Computed values

SevenNet-0 (machine-learned potential) predicts that CrAl3Ga (R-3m) (remark: doubtful: the cell and its end members may not have kept one structure) has an energy of mixing from CrGa4 and CrAl4 in the Im-3m structure of -6.305 meV/atom.